Simulation summary

| formula | system | method | remark | shortest Al–Si interatomic distance involving the solute [Å] | shortest Al–Mo interatomic distance involving the solute [Å] | shortest Al–C interatomic distance involving the solute [Å] | Bader charge on the Al solute atom [e] | aluminum solute atomic volume from Voronoi analysis [Å³] |
|---|---|---|---|---|---|---|---|---|
| Al-for-Si substitution at the commensurate interface of tetragonal MoSi$_2$(110) with two-layer graphene | lowest-energy site, 0.71 nm² per solute atom, 4:13 surface-cell supercell match, 13.9° in-plane twist, strain of 2.1% and 1.8% applied to graphene | r2SCAN+rVV10 | an idealized interface, with no sites tried inside the graphene | 2.55 | 2.67 | 3.29 | 1.81 | 16.7 |